DFT results

- InZn2MgCa in No. 119: HSE06 frequency of the lowest Γ-point optical mode (negative values denote imaginary frequencies) 90.76 1/cm
- TaNbBi2 in Pmm2, +2% biaxial strain in the (010) plane: PET-MAD-S 1.6 (machine-learned potential) frequency of the lowest Γ-point optical mode (negative values denote imaginary frequencies) 38.29 1/cm